Calculated properties

Compound; Space group; Case; Theory; Result
hexagonal stannous telluride; No. 186; temperature: 300; DFT (r2SCAN); "largest principal value of the r2SCAN BTE lattice thermal conductivity tensor at room temperature 1.14 W/(m·K); isotope-pure κ_ph at room temperature, averaged over directions (BTE, r2SCAN) 1.00 W/(m·K); Γ_4ph/Γ_total of heat-carrying phonons at room temperature (r2SCAN, BTE) 15.5 %; phonon mean free path at which the normalized cumulative κ_L reaches 0.5 (BTE with r2SCAN, T = 300 K) 7.5 nm"
AuAlO2; R-3m; temperature: 300; DFT (r2SCAN); "largest principal value of the r2SCAN BTE lattice thermal conductivity tensor at room temperature 40.69 W/(m·K); isotope-pure κ_ph at room temperature, averaged over directions (BTE, r2SCAN) 38.91 W/(m·K); Γ_4ph/Γ_total of heat-carrying phonons at room temperature (r2SCAN, BTE) 12.0 %; phonon mean free path at which the normalized cumulative κ_L reaches 0.5 (BTE with r2SCAN, T = 300 K) 47.6 nm; BTE-calculated LTC along the a axis at room temperature using r2SCAN 40.69 W/(m·K); BTE-calculated b-direction phonon thermal conductivity κ_ph at room temperature in r2SCAN 40.69 W/(m·K)"
tetragonal germanium ditelluride; No. 122; temperature: 300; DFT (r2SCAN); "largest principal value of the r2SCAN BTE lattice thermal conductivity tensor at room temperature 1.90 W/(m·K); isotope-pure κ_ph at room temperature, averaged over directions (BTE, r2SCAN) 1.51 W/(m·K); Γ_4ph/Γ_total of heat-carrying phonons at room temperature (r2SCAN, BTE) 15.4 %; phonon mean free path at which the normalized cumulative κ_L reaches 0.5 (BTE with r2SCAN, T = 300 K) 20.5 nm; BTE-calculated LTC along the a axis at room temperature using r2SCAN 1.27 W/(m·K); BTE-calculated b-direction phonon thermal conductivity κ_ph at room temperature in r2SCAN 1.27 W/(m·K)"
RaGeAs2; I-42d; temperature: 300; r²SCAN+rVV10; "largest principal value of the r2SCAN BTE lattice thermal conductivity tensor at room temperature 1.11 W/(m·K); isotope-pure κ_ph at room temperature, averaged over directions (BTE, r2SCAN) 0.98 W/(m·K); Γ_4ph/Γ_total of heat-carrying phonons at room temperature (r2SCAN, BTE) 9.7 %; phonon mean free path at which the normalized cumulative κ_L reaches 0.5 (BTE with r2SCAN, T = 300 K) 19.8 nm; BTE-calculated LTC along the a axis at room temperature using r2SCAN 1.11 W/(m·K); BTE-calculated b-direction phonon thermal conductivity κ_ph at room temperature in r2SCAN 1.11 W/(m·K)"